First-principles data

## MgLaPd2 in R-3m
optB88-vdW results
remark: doubtful: it includes the strain energy of another functional's geometry
formation energy per atom: -0.80 eV/atom

## Pd5Ag3 in Fmmm
r²SCAN-L results
DOS within ~0.2 eV of EF: 0.721 states/eV per atom

## Tl₃PO₄ in P6₃, substitutional Sb impurity at the P site, 1 of 4 replaced
hybrid DFT (HSE06) results
calculated max. energy gap near EF: 3.262 eV
calculated occupied-unoccupied gap: 3.262 eV

## GaMg₃ in R-3m
DFT (PBEsol) results
remark: without LO-TO splitting
highest optical phonon frequency at Γ: 301 cm^-1

## RhBi2 in P-1, (010) surface, 12.8 Å film
hybrid DFT (HSE06) results
calculated band gap: 0.00 eV
experiment: bulk RhBi2 (phase not stated): band gap = 0 eV (a metal, no gap)

## Ni₂HfB₂ in I4/mmm, neutral B-on-Ni antisite, 25 atoms per supercell
WC results
DOS within ~0.4 eV of EF: 0.518 states/eV per atom

## Si5CGe4 in Cm, (010) surface, 7.5 Å film
DFT (r2SCAN) results
electron affinity (EA): 4.52 eV

## SrVZnF6 in P312, (11-20) surface, 5.4 Å film
vdW-DF-cx results
maximum atom-resolved spin moment: 2.756 Bohr magnetons